DFT results

1. orthorhombic AlPbAuAs2 (Pmmm, No. 47): SCAN electronic density of states near the Fermi level (within about 0.2 eV) 0.324 states/eV per atom
2. rhombohedral Ge9Si (R3m, No. 160): PET-MAD-S 1.6 (machine-learned potential) cell volume per atom 22.6 Å³/atom